Simulation summary

## Ba2PdP2 in C2/m
r2SCAN+rVV10 results
mean net atomic charge of Ba from Bader analysis: 1.28 e
mean net atomic charge of Pd from Bader analysis: -0.46 e
mean net atomic charge of P from Bader analysis: -1.05 e

## Ca3Pt2P4 in C2/m
r²SCAN results
number of 5d electrons per platinum atom in filled states: 9.1
EF-referenced center of mass of the occupied Pt 5d partial DOS: -3.94 eV
number of 3p electrons per phosphorus atom in filled states: 4.0
EF-referenced center of mass of the occupied P 3p partial DOS: -4.15 eV

## FePtSb6 in C2/m
r2SCAN+rVV10 results
electron effective mass perpendicular to the ab plane: 0.21 m_e
b-axis electron effective mass: 0.30 m_e
me* along a: 0.51 m_e

## LaAu10Zn2 in Fmmm
r²SCAN results
La 5d projected DOS at the Fermi level (states/eV per La atom): 0.51
La 4f projected DOS at the Fermi level (states/eV per La atom): 0.10
Au 5d projected DOS at the Fermi level (states/eV per Au atom): 0.068
Zn 3d projected DOS at the Fermi level (states/eV per Zn atom): 0.008

## RbSrMgBr5 in C2/c
HSE results
computed bandgap: 5.49 eV

## Sr2BiCuO6 in C2/m
r²SCAN results
average volume per atom: 14.2 Å³/atom

## Ba4ZnGa in P4/mmm
r2SCAN+rVV10 results
reflectance trough wavelength: 690 nm
reflectivity at the dip wavelength: 54 %

## Y4PdIn in F-43m
r²SCAN results
Vzz(Pd): 14.6 ×10²¹ V/m²
palladium electric field gradient (EFG) asymmetry parameter: 0.00
modulus of the palladium nuclear quadrupole coupling e²Qq/h: 234 MHz
maximum palladium nuclear quadrupole resonance (NQR) frequency: 70.1 MHz
Vzz(In): 11.9 ×10²¹ V/m²
indium electric field gradient (EFG) asymmetry parameter: 0.00

## Sc5Bi3S in P63/mcm
r²SCAN results
bulk modulus K: 75 GPa

## Ti4Zn3 in P6/mmm
r²SCAN results
number of 3d electrons per titanium atom in filled states: 3.1
EF-referenced center of mass of the occupied Ti 3d partial DOS: -1.02 eV
number of 3d electrons per zinc atom in filled states: 9.9
EF-referenced center of mass of the occupied Zn 3d partial DOS: -7.27 eV

## EuZrS3 in Pnma
r²SCAN results
number of 5d electrons per europium atom in filled states: 1.4
number of 4f electrons per europium atom in filled states: 6.8
VBM-referenced center of mass of the occupied Eu 4f partial DOS: -0.13 eV
number of 4d electrons per zirconium atom in filled states: 2.6
number of 3p electrons per sulfur atom in filled states: 4.7
VBM-referenced center of mass of the occupied S 3p partial DOS: -3.63 eV

## NbNi9Sn2 in P4/mmm
r²SCAN results
reflectivity at 450 nm: 56 %
reflectivity at 550 nm: 59 %
reflectivity at 633 nm: 63 %
reflectivity at 650 nm: 64 %

## Sc3Rh4 in R-3
r²SCAN results
unscreened plasma frequency: 2.80 eV
root-mean-square Fermi velocity: 3.00 ×10⁵ m/s
interconnect figure of merit ρλ: 21.1 ×10⁻¹⁶ Ω m²
lowest free-carrier plasma energy: 2.72 eV
max. plasma freq.: 2.94 eV
ρλ product along the best axis: 19.6 ×10⁻¹⁶ Ω m²

## Pt2Ag2Au5 in P-1
r²SCAN results
N(EF) including spin-orbit coupling: 0.36 per eV per atom

## La3Co2Sn7 in Cmmm
r²SCAN results
avg. spin mag. moment per Co (own + induced): 0.71 μ_B

## Sc3Pd5 in Cmmm
r²SCAN results
unscreened plasma energy of the conduction electrons: 3.70 eV
lowest principal unscreened plasma frequency: 3.40 eV
lowest plasmon energy ħω_pl: 10.59 eV
solar absorptance αs (opaque): 45 %
visible light transmittance of a 10 nm film: 27 %
hyperbolic window width: 0.00 eV

## LaScIr in P4/nmm
r²SCAN results
ε′(633 nm): 0.71
absorptive part ε2 of the complex permittivity for 633 nm light: 15

## CaScPt2Zn2 in P-3m1
r²SCAN results
interband ε2 at 3 eV: 13
interband ε2 at 5 eV: 5.5

## LiEuB3S6 in Cc
r²SCAN results
energy above hull (E_hull): 0.0 meV per atom
crystal binding energy relative to isolated atoms: 4.67 eV atom⁻¹
mass density: 2.81 g/cm3

## SnO in I4/m
r2SCAN+rVV10 results
mean net atomic charge of Sn from Bader analysis: 1.33 e
mean net atomic charge of O from Bader analysis: -1.33 e

## FeCoPdPt in I-4m2
r²SCAN results
average imaginary part of the interband relative permittivity (800–2500 nm): 26

## C15H13Br2CoN5S in P-1
r2SCAN+rVV10 results
number of 3d electrons per cobalt atom in filled states: 7.3
VBM-referenced center of mass of the occupied Co 3d partial DOS: -2.10 eV
number of 2p electrons per carbon atom in filled states: 2.7
VBM-referenced center of mass of the occupied C 2p partial DOS: -5.58 eV
number of 2p electrons per nitrogen atom in filled states: 2.8
VBM-referenced center of mass of the occupied N 2p partial DOS: -5.81 eV

## BaRh2Sn2 in Fddd
r²SCAN results
mean net atomic charge of Ba from Bader analysis: 1.34 e
mean net atomic charge of Rh from Bader analysis: -0.85 e
mean net atomic charge of Sn from Bader analysis: 0.19 e

## Ag2CdTiS4 in I-42m
r²SCAN results
Vzz(Ag): -2.72 ×10²¹ V/m²
silver electric field gradient (EFG) asymmetry parameter: 0.00
Vzz(Cd): 5.58 ×10²¹ V/m²
cadmium electric field gradient (EFG) asymmetry parameter: 0.00
Vzz(Ti): 0.92 ×10²¹ V/m²
titanium electric field gradient (EFG) asymmetry parameter: 0.00

## LaMg2Ir2 in I4/mmm
r²SCAN results
La 5d projected DOS at the Fermi level (states/eV per La atom): 0.23
La 4f projected DOS at the Fermi level (states/eV per La atom): 0.029
Ir 5d projected DOS at the Fermi level (states/eV per Ir atom): 0.49

## MoNi3Zn2 in P4/mmm
r²SCAN results
unscreened plasma frequency: 5.01 eV
root-mean-square Fermi velocity: 4.64 ×10⁵ m/s
interconnect figure of merit ρλ: 10.1 ×10⁻¹⁶ Ω m²
lowest free-carrier plasma energy: 4.65 eV
max. plasma freq.: 5.17 eV
ρλ product along the best axis: 9.41 ×10⁻¹⁶ Ω m²

## RbAgCeBr5 in C2/c
r2SCAN+U results
volume magnetization μ0M: 0.038 T

## Mg5Sn4Bi in P4/mmm
r²SCAN results
N(EF) including spin-orbit coupling: 0.38 per eV per atom

## BaPtRuO6 in P312
r²SCAN results
remark: metallic, and in good metals electrons carry most of the heat
Pugh's ductility index (B/G): 2.98
compressional wave velocity: 4.67 km s⁻¹
shear sound velocity: 2.25 km s⁻¹
average sound speed v_avg: 2.53 km s⁻¹
TD: 304 K
κph,min: 0.84 W/(m·K)

## Cs2VBr5Cl in Fmm2
r2SCAN+U+rVV10 results
volume magnetization μ0M: 0.040 T

## Cs2Zn3PuF12 in R-3m
r²SCAN results
volume magnetization μ0M: 0.16 T

## SrLaAuTe2S in Cmcm
r2SCAN+rVV10 results
energy above hull (E_hull): 98 meV per atom
crystal binding energy relative to isolated atoms: 4.58 eV atom⁻¹
mass density: 6.82 g/cm3
spin-orbit-corrected formation energy per atom: -1.566 eV atom⁻¹